DFT results

| Compound | Symmetry | Method | Onset of opposite-spin states below the top of the valence band [eV] | Spin splitting between the conduction band edges [eV] |
|---|---|---|---|---|
| Ce3(BO3)S3 | P-1 | r²SCAN | 1.66 | 0.14 |
| zinc iron oxide (ZnFe$_{2}$O$_{4}$) | R3m | r2SCAN+U | 0.14 | 0.41 |
| BaNi$_{2}$F$_{6}$ | P$\bar{3}$1m | r2SCAN+U | 0.18 | 0.33 |
| CsAgScCl$_{6}$ | C2 | r2SCAN+rVV10 | 0.33 | 3.12 |
| Li$_{2}$Mn$_{3}$SbO$_{8}$ | P$\bar{1}$ | r2SCAN+U | 0.27 | 0.03 |
| BaSc(BO$_{3}$)$_{2}$ | C2/c | r²SCAN | 0.26 | 5.21 |
| GdB3O6 | C2/c | r²SCAN | 0.10 | 1.57 |
| PuBrF2 | Cmcm | r2SCAN+U | 1.29 | 1.57 |
| CaMg$_{14}$CrO$_{16}$ | Pmmm | r2SCAN+U | 4.01 | 0.43 |
| Tl4USe4 (thallium uranium selenide) | C2/m | r2SCAN+rVV10 | 0.62 | 0.44 |
| Ag$_{2}$CuCoF$_{6}$ | P2$_{1}$/c | r2SCAN+U | 0.68 | 0.96 |
| Rb$_{2}$Ac$_{2}$NpS$_{6}$ | C2/m | r2SCAN+rVV10 | 0.62 | 0.62 |